Relaxed structures from a DFT study of Ge on Si's site next to Mg on Si's site in SiO2 (P3221)

They can include metastable forms, forms that only their symmetry keeps from distorting, and reference structures, such as a clean host or a free molecule. Many lattices were held, and may come from another functional. Learned potentials proposed many of the starting structures, and made any amorphous part.

A supercell with the defect (1 Ge, 1 Mg, 96 O and 46 Si atoms, charge -1, net moment 1 μB), relaxed in HSE06:
144
Lattice="-12.2981 4.2602 0 -2.4596 -12.7805 0 7.3788 4.2602 10.8321" pbc="T T T"
Si -6.048 -10.546 0.005
Si -11.017 -2.044 0.002
Si -8.546 2.249 0.022
Si -8.453 -6.294 0.054
Mg -13.301 -5.854 0.068
O -4.59 -10.343 0.642
O -6.948 -6.022 0.575
O -2.186 -5.956 0.574
O -11.534 -5.878 0.573
O -4.646 -1.773 0.644
O -12.012 2.446 0.618
O -7.079 2.459 0.645
O -9.576 -1.766 0.67
O -7.103 -2.489 1.149
O -2.189 -2.512 1.144
O -4.552 -6.753 1.183
O -12.039 -2.508 1.154
O -9.548 1.689 1.157
O -4.606 1.763 1.166
O -2.105 -11.145 1.252
O -9.267 -6.812 1.345
Si -1.215 -6.507 1.74
Si -3.587 -10.86 1.802
Si -10.809 -6.504 1.803
Si -6.02 -6.518 1.797
Si -3.641 -2.275 1.803
Si -8.551 -2.249 1.813
Si -11.001 1.989 1.789
Si -6.061 2.002 1.806
O -11.459 -7.877 2.395
O -6.551 -7.895 2.442
O -1.743 -7.873 2.411
O -9.026 -3.63 2.48
O -4.153 -3.642 2.48
O 0.772 -3.63 2.469
O -6.572 0.628 2.468
O -1.737 0.581 2.465
O -1.125 -5.39 2.913
O 1.382 -1.105 2.892
O -5.989 3.139 2.946
O -3.525 -9.717 2.958
O -6.009 -5.4 2.966
O -3.588 -1.166 2.972
O -8.472 -1.111 2.954
O -10.783 -5.496 3.094
Si -9.981 4.313 3.515
Si -7.505 -8.509 3.59
Si -2.625 -8.538 3.583
Si -5.079 -4.272 3.642
Si -0.178 -4.283 3.594
Si -7.53 0.016 3.611
Si -2.655 -0.03 3.628
Si -9.915 -4.282 3.66
O 1.366 1.169 4.188
O -8.431 -7.373 4.251
O -3.575 -7.43 4.269
O -10.875 -3.155 4.295
O -6.004 -3.146 4.33
O -1.103 -3.148 4.264
O -3.585 1.107 4.282
O -8.455 1.164 4.253
O -1.657 -9.124 4.738
O 0.753 -4.927 4.744
O -4.114 3.628 4.745
O -9.097 3.678 4.708
O -4.146 -4.928 4.783
O -8.933 -4.837 4.82
O -1.725 -0.659 4.788
O -6.601 -0.629 4.755
Si -8.499 -6.266 5.418
Si -3.625 -6.308 5.428
Si 1.317 -6.272 5.423
Si -1.188 -2.034 5.427
Si -3.655 2.243 5.425
Si -8.557 2.325 5.372
Si 1.291 2.258 5.372
Si -6.086 -1.982 5.451
O -7.104 2.656 5.984
O -7.041 -6.084 6.072
O -2.163 -6.053 6.057
O 0.256 -1.767 6.081
O -9.545 -1.713 6.083
O -4.627 -1.706 6.075
O -2.215 2.456 6.109
O 2.734 2.473 6.051
O 2.737 -2.433 6.534
O 0.264 1.759 6.516
O -7.084 6.026 6.548
O -4.604 -6.81 6.612
O 0.306 -6.772 6.578
O -2.198 -2.558 6.571
O -7.09 -2.422 6.633
O -4.703 1.773 6.553
Si -6.078 -6.634 7.238
Si -1.145 -6.517 7.22
Si -3.641 -2.264 7.226
Si 1.302 -2.22 7.226
Si -6.173 2.04 7.153
Si -1.162 1.979 7.234
Si 3.762 2.006 7.199
Si -8.55 -2.172 7.279
O -6.841 0.68 7.658
O -4.229 -3.645 7.81
O -4.167 4.743 7.807
O -1.658 -7.888 7.887
O 3.243 -7.841 7.884
O 0.81 -3.601 7.891
O -1.633 0.602 7.92
O 3.264 0.641 7.892
O 3.84 3.15 8.33
O -1.058 -5.378 8.357
O 3.752 -5.318 8.435
O -3.501 -1.17 8.395
O 1.363 -1.077 8.363
O -6.079 3.08 8.386
O -1.062 3.126 8.371
O -6.098 -5.61 8.478
Si 2.318 -8.516 9.013
Si -0.116 -4.26 9.036
Si 4.646 -4.07 8.991
Si 2.282 0.058 9.036
Si -5.102 4.193 9.009
Si -0.158 4.283 9.029
Ge -5.212 -4.266 9.101
Si -2.565 -0.052 9.078
O 3.629 -2.882 9.487
O 1.329 1.227 9.611
O -1.103 5.438 9.642
O 1.357 -7.42 9.692
O -1.064 -3.157 9.72
O -6.331 -3.057 9.651
O -3.506 1.096 9.692
O -6.013 5.355 9.653
O 0.824 -4.91 10.173
O -1.607 -0.666 10.218
O -6.692 -0.094 10.184
O -4.155 3.585 10.161
O 5.698 3.594 10.154
O 0.75 3.689 10.226
O -4.137 -4.841 10.325
O 3.149 -0.495 10.28
Si 3.719 -1.926 10.785
Si 6.207 2.218 10.809
Si 1.274 2.289 10.826
